When the etch step (*Si)2(*SiH)SiH + HF(g) → (*Si)2(*SiH)SiF + H2(g) (HF replacing H) on Si(100) 2×1 with both atoms of every dimer bearing one H (1.18 nm² surface cell) is calculated with r2SCAN+rVV10, the Si-F separation at the saddle point (bond formed in the reaction) is 2.03 angstrom, the H-H distance at the transition state (a bond that the reaction forms) is 0.94 Å, the interatomic F-H distance in the activated complex (bond cleaved by the reaction) is 1.27 angstrom, the interatomic Si-H distance in the activated complex (bond cleaved by the reaction) is 1.72 angstrom and the minimum possible magnitude of the TS imaginary frequency is 971 cm^-1.

We ran r2SCAN+rVV10 on the etch step (*O)3SiF + F(g) → (*O)2SiF2 + *O• (F• breaking the Si-O back bond, from the Si side) on α-cristobalite SiO2(101) with 4.9 F per nm² (1.63 nm² cell) and found that its Si-F separation at the saddle point (bond formed in the reaction) is 2.15 angstrom, its interatomic Si-O distance in the activated complex (bond cleaved by the reaction) is 1.64 angstrom and its minimum possible magnitude of the TS imaginary frequency is 137 cm^-1.